At the DFT-PBEsol level, ordered Rb0.25K0.75I (space group No. 65) shows a mean electron mass of 0.32 m_e.
According to DFT-HSE06, Re2SiGe (space group P21) has a calculated band gap of 0.00 eV.
According to DFT-r2SCAN, Cr2MoAg12 (space group No. 87) has a net moment of 0.79 μB/atom.
According to DFT-HSE06, TiMo2Al2 (space group No. 127) has a volume of 15.3 Å³/atom.